Computed values

MACE-MPA-0 (machine-learned potential) gives neutral O_i in rutile HfO2 (supercell size: 24 atoms, chemical potential limit: O-rich) a formation energy of 1.63 eV.

LDA gives a neutral Ga vacancy (site 3 of 4) in Ga4Se3S in P3m1 (32-atom cell, from the pure elements) (remark: doubtful: it includes the strain energy of another functional's geometry) a formation energy of 2.74 eV.

MACE-MPA-0 (machine-learned potential) predicts that a neutral S vacancy in Mg2STe in P3m1 (36-atom cell, from the pure elements) has a formation energy of 4.33 eV.

PBEsol predicts that neutral V_Ag (site 3 of 6) in Ag10SbPS8 in Cm (supercell size: 40 atoms, reference: pure elements) has a formation energy of 0.23 eV.